Computed values

Within HSE06 ΔSCF on r2SCAN geometries, a Ga atom (neighbours O at 1.90, 1.91, 1.97 and 2.02 Å; H at 1.72 Å; nearest metal Ga at 3.11 Å; 1.72 Å from the defect) at an O vacancy holding one H (charge +1; as H on metal; the missing O was bonded to 1 In and 2 Ga; nearest metals Ga at 2.1 Å, Ga at 2.5 Å, In at 3.1 Å, Ga at 3.2 Å and Ga at 3.6 Å) in amorphous In-Ga oxide (In:Ga = 2:1) (remark: not checked against measurements; a learned potential made the glass; without the cell's charged background, about 0.2 eV higher per unit of positive charge) is found to have a Ga 2p core-level binding energy shift relative to the Ga average in the defect-free film of 0.01 eV.
Within RPBE//rev-vdW-DF2, scission of surface-bound Ni(PF₃)₂ into surface-bound Ni(PF₃) and PF₃ on the Ni/Si termination of NiSi(111) is found to have a transition-state energy relative to the adsorbed reactant of 0.44 eV.
Mg at the Σ13 (510)[001] STGB in bcc Mo (substituting for Mo 1.3 Å from the boundary plane, one solute atom per 0.76 nm²) was studied in r2SCAN (remark: this method missed its lab check), where its segregation energy ΔE_seg from a bulk Mo substitutional site (negative if bound) equals -0.09 eV.
An O atom (bonded to 2 In and 1 Ga; to 3 In and 1 Ga without the defect; 2.82 Å from the defect) at an O vacancy holding one H (charge +1; as H on metal; the missing O was bonded to 1 In and 2 Ga; nearest metals Ga at 1.8 Å, Ga at 2.2 Å, In at 2.3 Å, In at 3.2 Å and Ga at 3.2 Å) in indium gallium oxide (amorphous, 3 In per 1 Ga) was studied in HSE06 on r2SCAN geometries (remark: such values missed their lab check; a learned potential made the glass), where its ¹⁷O quadrupolar coupling constant C_Q equals -3.40 MHz.